Simulation summary

Task: estimate the transition-state theory on HSE06-D3(BJ)//r²SCAN+rVV10 result for the reaction [C2F3O2]* + Mo(CO)6 → [C2F3O2]Mo(CO)5* + CO at a full inhibitor layer of CF3COOH (bound by CF3COOH + NH2* → C2O2F3* + NH3; 3.4 per nm²), less one molecule per cell, on amorphous Si3N4 with 4.3 NH2 and 4.3 NH per nm² (1.16 nm² cell, gas at 10 Pa) (remark: not checked against measurements; its edge-sharing tetrahedra may be unusually reactive; one patch of a glass that a learned potential made; the slab has a lower form; with estimated vibrations).
Answer: Arrhenius activation energy of the reaction from the adsorbed state (250 °C) 1.52 eV, log10 of the rate constant of the reaction from the adsorbed state in s⁻¹ (250 °C) -1.8, log10 of the reverse rate constant in s⁻¹ (250 °C) 7.9 and log10 of the reaction probability per collision (250 °C) -12.9

Task: estimate the r2SCAN meta-GGA result for an In atom (bonded to 5 O; 3.94 Å from the defect) at interstitial H (charge -1; as H on metal; nearest metals Zn at 1.7 Å, In at 2.0 Å, In at 2.8 Å, In at 3.0 Å and Zn at 3.1 Å) in amorphous InGaZnO_x (In/Ga/Zn molar ratio 5/1/6) (remark: not checked against measurements; a learned potential made the glass; usually not the lowest form at this charge; without the cell's charged background, about 0.2 eV higher per unit of positive charge; with the core hole its sign may differ).
Answer: initial-state In 1s binding-energy shift (relative to its element's mean in the defect-free film) -0.19 eV and initial-state In 1s binding-energy shift (relative to the same atom without the defect) -0.22 eV

Task: estimate the optB88-vdW//rev-vdW-DF2 result for an adlayer of CoCp on Co(0001) (cell cross-section 1.33 nm^2) (remark: not checked against measurements).
Answer: mean formation energy per adsorbate (0.8 per nm², against Co(s), CH4(g) and H2(g)) 5.13 eV, mean formation energy per adsorbate (1.5 per nm², against Co(s), CH4(g) and H2(g)) 5.16 eV, mean formation energy per adsorbate (2.3 per nm², against Co(s), CH4(g) and H2(g)) 5.13 eV, mean formation energy per adsorbate (3.0 per nm², against Co(s), CH4(g) and H2(g)) 5.19 eV, mean formation energy per adsorbate (4.5 per nm², against Co(s), CH4(g) and H2(g)) 5.76 eV and mean formation energy per adsorbate (5.3 per nm², against Co(s), CH4(g) and H2(g)) 5.97 eV

Task: estimate the HISS + transition-state theory with a kT/h prefactor result for a Ge dangling bond (backed by three O) near the interface of GeO2 on Ge(111) (5.9 Å into the amorphous GeO2 from interface 2, total charge 0, reaction: Ge• + H2 → Ge-H + H) (remark: one path at one site in one model; not checked against measurements).
Answer: log10 of the zero-point-corrected forward rate per second (at 125 °C) 1.2 and log10 of the zero-point-corrected forward rate per second (at 400 °C) 6.2

Q: What does BEEF-vdW on rev-vdW-DF2 geometries give for an ordered monolayer of the phosphonic acid C12H11O3P (R-PO(OH)2 → RPO3H* + ½ H2, R = biphenyl-4-yl) on bare Ru(0001) (3.97 molecules per nm², 2 per cell) (remark: not checked against measurements)?
A: The reaction energy per molecule (from the uncoated surface and the gas, negative if favourable) is -2.01 eV and the work function of the uncoated surface is 5.24 eV.

Q: What does PBE0-D3(BJ) on r²SCAN+rVV10 geometries give for the reaction Y-O + HF → Y-F + H-O of one molecule with one Y-O bond in a-Y<sub>2</sub>Si<sub>2</sub>O<sub>7</sub> (at one 2.26 Å bond picked for a low transition state and for a low product, with the attacked Y bonded to 8 O, and the leaving O to 1 Si and 2 Y at angles of 98° and 141° to the bond) (remark: a learned potential made the glass)?
A: The calculated gap of the cell at Γ (before the molecule comes) is 6.71 eV.

Task: estimate the HSE06 hybrid DFT result for tin-doped tetragonal-phase Hf<sub>0.5</sub>Zr<sub>0.5</sub>O<sub>2</sub> (P42/nmc), doping level 6.25% of cation sites (relaxed lattice parameters and positions (zero stress), one Hf<sub>15</sub>Zr<sub>15</sub>Sn<sub>2</sub>O<sub>64</sub> SQS, no configurational averaging) (remark: not checked against measurements; the tetragonal cell is distorted, and is tetragonal only on average).
Answer: calculated band gap (counting any defect levels) 5.6 eV

Q: What does rev-vdW-DF2 give for bare NiSi(010), in the setting Pnma, whose b is the shortest axis (remark: the thin slab distorts; the surface is metastable, as it has a lower form)?
A: The work function is 5.0 eV.

Task: estimate the HSE06 on r²SCAN+rVV10 geometries result for P42/nmc-phase ZrO<sub>2</sub> whose cation sites are 3.12% Ba and whose O sites are 1.56% vacant, the vacancies compensating the dopant (0% biaxial strain relative to the polar phase's (001) plane, lowest-energy orientation for this phase, one Zr<sub>31</sub>BaO<sub>63</sub> SQS cell) (remark: not checked against measurements).
Answer: calculated band gap (counting any defect levels) 5.6 eV

Task: estimate the r2SCAN meta-GGA result for monoclinic Ga<sub>9</sub>Ni<sub>13</sub> [C2/m] (r²SCAN geometry, b < c < a setting).
Answer: mean Fermi velocity 3.35 ×10⁵ m/s

Task: estimate the optB88-vdW//rev-vdW-DF2 result for SiBr<sub>3</sub>CH<sub>3</sub>(ads) → SiBr<sub>3</sub>(ads) + CH<sub>3</sub>(ads) on Mo(110) (remark: not checked against measurements).
Answer: reaction energy (each species adsorbed separately) -0.85 eV

Task: estimate the r²SCAN+rVV10//rev-vdW-DF2 result for HCOO adsorbed on Pt(111) (remark: the same calculation in rev-vdW-DF2 missed its lab check).
Answer: formation energy (against H2O(g), CH4(g) and H2(g)) 1.74 eV

Task: estimate the transition-state theory on r²SCAN+rVV10 result for the reaction O-H* + HfCp(NMe2)3 → O-Hf(C5H5)(NMe2)2* + HNMe2 (HfCp(NMe2)3 = (cyclopentadienyl)tris(dimethylamido)hafnium) at a full inhibitor layer of 1,2,4-triazole (bound by triazole + OH* → C2H2N3* + H2O; 3.4 per nm²) on a-SiO<sub>2</sub> slab with 4.1 surface OH per nm² (1.45 nm² supercell, gas pressure 10 Pa) (remark: not checked against measurements; a spectator ligand has slipped on or left its metal; from a constrained structure, not a true saddle; one patch of a glass that a learned potential made; the slab has a lower form; with estimated vibrations).
Answer: log10 of the net rate per site in s⁻¹, ignoring competing reactions (150 °C) -16.7, log10 of the net rate per site in s⁻¹, ignoring competing reactions (250 °C) -14.5 and log10 of the net rate per site in s⁻¹, ignoring competing reactions (350 °C) -13.0

Task: estimate the LAK on r²SCAN geometries result for an In atom (bonded to 4 O; to 5 O without the defect; 2.54 Å from the defect) at an O vacancy (charge +2; the missing O was bonded to 4 In; nearest metals In at 2.1 Å, In at 2.4 Å, In at 2.6 Å, In at 2.6 Å and Zn at 3.4 Å) in amorphous In-Ga-Zn oxide (In:Ga:Zn = 10:1:1) (remark: such values missed their lab check, which had only other elements; a learned potential made the glass).
Answer: quadrupole coupling C_Q of ¹¹⁵In -275 MHz

Q: What does DD-r²SCAN give for the point defect Ir<sub>Al</sub> in alpha-Al<sub>2</sub>O<sub>3</sub> [R-3c] (total spin moment of 2 μB in the +2 charge state and 1 μB in the +1 charge state) (remark: such values missed their lab check)?
A: The relaxation energy (charge +2, from the geometry of charge +1) is 1.05 eV, the Huang Rhys factor (charge +2, from the geometry of charge +1) is 13, the effective phonon energy (charge +2, along the +2/+1 configuration coordinate) is 72 meV, the relaxation energy (charge +1, from the geometry of charge +2) is 1.10 eV, the Huang Rhys factor (charge +1, from the geometry of charge +2) is 14 and the effective phonon energy (charge +1, along the +2/+1 configuration coordinate) is 71 meV.

Task: estimate the HSE06 on r²SCAN+rVV10 geometries result for Gd–Ce co-doped polar o-phase HfO<sub>2</sub> (Pca2_1) with Gd on 6.25% and Ce on 3.12% of cation sites, compensated by vacancies on 1.56% of O sites (cell relaxed to zero stress, single Hf<sub>29</sub>Gd<sub>2</sub>CeO<sub>63</sub> SQS, lowest-energy polarization inversion path found with no imposed uniformity, 32 f.u.) (remark: 4f levels left out).
Answer: calculated band gap (at the transition state) 4.0 eV

Q: What does r2SCAN meta-GGA give for a vacancy of O next to interstitial H in monoclinic HfO2 [P21/c] (charge -2, at a 4-fold site of O, C1 symmetry, local vibrational mode: the 2nd highest of 3)?
A: The share of the mode's kinetic energy (on the defect's H) is 0.96 and the share of the mode's kinetic energy (on an O 2.23 Å from the defect's H) is 0.02.

Task: estimate the LAK on r²SCAN geometries result for an O atom (bonded to 2 In and 2 Zn; 3.46 Å from the defect) at interstitial H (charge -1; as a hydroxyl; nearest metals Zn at 2.0 Å, Zn at 2.2 Å, Zn at 2.6 Å, In at 2.6 Å and Zn at 2.7 Å) in amorphous oxide of In and Zn in the atomic ratio 1:3 (remark: such values missed their lab check; a learned potential made the glass; it may ionize in a larger cell; metals trap two of the electrons, and in HSE06 such forms are almost never as stable as charge +1).
Answer: quadrupole coupling C_Q of ¹⁷O 1.09 MHz

Q: What does r²SCAN+rVV10 give for an adatom of Hf on free-standing monolayer 2H-MoS2 (remark: the same atoms are lower as another defect; not checked against measurements)?
A: The binding energy of the free neutral atom to the sheet (positive if bound) is 3.06 eV.

Q: What does LAK on r²SCAN geometries give for a Zn atom (bonded to 4 O; 2.57 Å from the defect) at interstitial H (charge -1; as a hydroxyl; nearest metals Ga at 2.3 Å, Zn at 2.6 Å, Ga at 2.7 Å, Zn at 2.9 Å and Zn at 3.3 Å) in amorphous InGaZnO_x (In/Ga/Zn molar ratio 1/3/2) (remark: such values missed their lab check; a learned potential made the glass; metals trap two of the electrons, and in HSE06 such forms are almost never as stable as charge +1)?
A: The quadrupole coupling C_Q of ⁶⁷Zn is 14.0 MHz.

Q: What does rev-vdW-DF2 on r²SCAN+rVV10 geometries give for the reaction Si-O + H2O → Si-OH + H-O of one molecule with one Si-O bond in amorphous Si<sub>36</sub>F<sub>8</sub>O<sub>68</sub> representing fluorosilicate glass (SiOF) with 7 at.% F (at one Si–O bond (1.62 Å) chosen for its low-lying transition state, where the attacked Si has 1 F and 3 O neighbors and the leaving O has 2 Si neighbors and a bond angle of 135°) (remark: not checked against measurements; the glass is a bond-switching model)?
A: The energy of the molecule beside the bond before it reacts (relative to the free gas and the empty glass) is -0.33 eV.

Task: estimate the r²SCAN-D4//ωB97X-D3(BJ) result for the gas-phase dissociative electron attachment e⁻ + InMe2(GeH3) → InMe2⁻ + GeH3 (remark: not checked against measurements).
Answer: thermochemical threshold energy at 0 K 1.30 eV

Task: estimate the optB88-vdW//rev-vdW-DF2 result for the dissociation step *RhH(PF<sub>3</sub>)<sub>4</sub> → *RhH(PF<sub>3</sub>)<sub>3</sub> + *PF<sub>3</sub> on P/Rh(111) with 5.1 P atoms per nm² already on the surface (cell cross-section 1.57 nm^2) (remark: the same calculation in rev-vdW-DF2 missed its lab check on clean surfaces' barriers; the surface itself rearranges).
Answer: reverse activation barrier from the separately adsorbed products 2.38 eV

Q: What does r²SCAN+rVV10 give for an unsupported 8-cation-layer Hf<sub>0.5</sub>Zr<sub>0.5</sub>O<sub>2</sub> (110) slab cleaved from the monoclinic P21/c phase (alternating planes of hafnium and zirconium, uptake of 5 H<sub>2</sub>O per 38 Å² cell on each face) (remark: not checked against measurements; some molecules are loosely bound and turn easily; sensitive to the arrangement of H)?
A: The mean bond length in cation layer 7 (counted from the face with the higher vacuum level) is 2.135 Å and the mean bond length in cation layer 8 (counted from the face with the higher vacuum level) is 2.128 Å.